According to DFT (r2SCAN), Co2Ga [Pnma] has a Drude plasma energy ħΩ_p of 4.87 eV, a r.m.s. Fermi speed of 5.58 ×10⁵ m/s, a resistivity–mean free path product (ρλ) of 14.4 ×10⁻¹⁶ Ω m², a smallest principal plasma frequency of 4.69 eV, a maximum plasma frequency of 5.13 eV and a ρλ product along the best axis of 12.9 ×10⁻¹⁶ Ω m².
At the DFT (r2SCAN) level, Pd3Zn5 [Cmmm] shows a Drude plasma energy ħΩ_p of 6.19 eV, a r.m.s. Fermi speed of 7.71 ×10⁵ m/s, a resistivity–mean free path product (ρλ) of 11.2 ×10⁻¹⁶ Ω m², a smallest principal plasma frequency of 5.30 eV, a maximum plasma frequency of 7.01 eV and a ρλ product along the best axis of 10.1 ×10⁻¹⁶ Ω m².
According to r²SCAN+rVV10, BaBi2Sc [C2/m] has a Drude plasma energy ħΩ_p of 2.80 eV, a r.m.s. Fermi speed of 6.41 ×10⁵ m/s, a resistivity–mean free path product (ρλ) of 49.9 ×10⁻¹⁶ Ω m², a smallest principal plasma frequency of 0.74 eV, a maximum plasma frequency of 4.64 eV and a ρλ product along the best axis of 21.2 ×10⁻¹⁶ Ω m².
According to DFT (r2SCAN), AlPt6Rh [P4/mmm] has a Drude plasma energy ħΩ_p of 5.05 eV, a r.m.s. Fermi speed of 3.63 ×10⁵ m/s, a resistivity–mean free path product (ρλ) of 8.38 ×10⁻¹⁶ Ω m², a smallest principal plasma frequency of 4.52 eV, a maximum plasma frequency of 5.29 eV and a ρλ product along the best axis of 7.78 ×10⁻¹⁶ Ω m².
According to DFT (r2SCAN), Ca3Pd4Sn4 [I-43m] has a Drude plasma energy ħΩ_p of 3.41 eV, a r.m.s. Fermi speed of 4.60 ×10⁵ m/s and a resistivity–mean free path product (ρλ) of 20.8 ×10⁻¹⁶ Ω m².
According to DFT (r2SCAN), Cu2In2Sr [C2/m] has a Drude plasma energy ħΩ_p of 5.30 eV, a r.m.s. Fermi speed of 6.68 ×10⁵ m/s, a resistivity–mean free path product (ρλ) of 12.9 ×10⁻¹⁶ Ω m², a smallest principal plasma frequency of 4.68 eV, a maximum plasma frequency of 5.67 eV and a ρλ product along the best axis of 11.9 ×10⁻¹⁶ Ω m².
According to DFT (r2SCAN), CrNi7 [P4/mmm] has a Drude plasma energy ħΩ_p of 4.45 eV, a r.m.s. Fermi speed of 2.40 ×10⁵ m/s, a resistivity–mean free path product (ρλ) of 7.55 ×10⁻¹⁶ Ω m², a smallest principal plasma frequency of 4.36 eV, a maximum plasma frequency of 4.49 eV and a ρλ product along the best axis of 7.51 ×10⁻¹⁶ Ω m².
According to r²SCAN+U+rVV10, MnO3Pb [P2/c] has a Drude plasma energy ħΩ_p of 0.46 eV, a r.m.s. Fermi speed of 1.32 ×10⁵ m/s, a resistivity–mean free path product (ρλ) of 331 ×10⁻¹⁶ Ω m², a smallest principal plasma frequency of 0.35 eV, a maximum plasma frequency of 0.61 eV and a ρλ product along the best axis of 206 ×10⁻¹⁶ Ω m².
At the r²SCAN+rVV10 level, AgAsCu2Te4 [I-42m] shows a Drude plasma energy ħΩ_p of 1.29 eV, a r.m.s. Fermi speed of 3.50 ×10⁵ m/s, a resistivity–mean free path product (ρλ) of 106 ×10⁻¹⁶ Ω m², a smallest principal plasma frequency of 1.29 eV, a maximum plasma frequency of 1.31 eV and a ρλ product along the best axis of 105 ×10⁻¹⁶ Ω m².
At the DFT (r2SCAN) level, Au4Ca2Si3Zn [P-4m2] shows a Drude plasma energy ħΩ_p of 5.39 eV, a r.m.s. Fermi speed of 7.72 ×10⁵ m/s, a resistivity–mean free path product (ρλ) of 13.6 ×10⁻¹⁶ Ω m², a smallest principal plasma frequency of 5.11 eV, a maximum plasma frequency of 5.53 eV and a ρλ product along the best axis of 12.3 ×10⁻¹⁶ Ω m².
At the DFT (r2SCAN) level, Co2GaGe [P4/mmm] shows a Drude plasma energy ħΩ_p of 5.44 eV, a r.m.s. Fermi speed of 6.69 ×10⁵ m/s, a resistivity–mean free path product (ρλ) of 11.6 ×10⁻¹⁶ Ω m², a smallest principal plasma frequency of 5.22 eV, a maximum plasma frequency of 5.54 eV and a ρλ product along the best axis of 11.2 ×10⁻¹⁶ Ω m².
At the DFT (r2SCAN) level, BiCa2Pd5 [I4mm] shows a Drude plasma energy ħΩ_p of 3.74 eV, a r.m.s. Fermi speed of 4.41 ×10⁵ m/s, a resistivity–mean free path product (ρλ) of 16.7 ×10⁻¹⁶ Ω m², a smallest principal plasma frequency of 3.67 eV, a maximum plasma frequency of 3.89 eV and a ρλ product along the best axis of 16.2 ×10⁻¹⁶ Ω m².